Computed values

Compound  Space group  Functional  Calculated lowest direct bandgap [eV]  measured
Sc2O3  R-3c  HSE06  6.146  Sc2O3 (cubic, Ia-3): band gap = 6.0 eV